Computed values

aqueous cleavage of the Si-N bond of SiH-NH at a corner of the cage Si4(NH)6, whose other corners bear H (a cluster model of silicon nitride) by acid hydrolysis with H3O⁺, explicit solvation by 3 further H2O, 1 mol dm⁻³ etchant, by an associative mechanism by r2SCAN-D4/SMD//B3LYP-D4 (remark: this method missed its lab check; a structure keeps a stray imaginary mode) -> Gibbs free energy of the second intermediate (adduct) relative to the separated reactants at 25 °C -29.9 kJ mol⁻¹
Si–O bond-breaking reaction of the SiO2 model cluster Si(OH)3-OSiH3 with HF and AcOH in water, associative route in 1 M pre-associated etchant with 3 extra explicit solvent waters by ωB97M-V/C-PCM//B3LYP-D4 (remark: this method missed its lab check; a structure keeps a stray imaginary mode) -> Gibbs free energy of the second intermediate (adduct) relative to the separated reactants at 25 °C 18.2 kJ mol⁻¹
H3O⁺-promoted hydrolysis of the Si–N bond of the Si3N4 model cluster SiF3-NHSiH3 in water, explicit solvation by 3 further H2O, 1 mol dm⁻³ etchant, by an associative mechanism by ωB97M-V/SMD//B3LYP-D4 (remark: this method missed its lab check; a structure keeps a stray imaginary mode; probably too high, as the hydronium must stay beside the bond) -> Gibbs free energy of the second intermediate (adduct) relative to the separated reactants at 25 °C 5.4 kJ mol⁻¹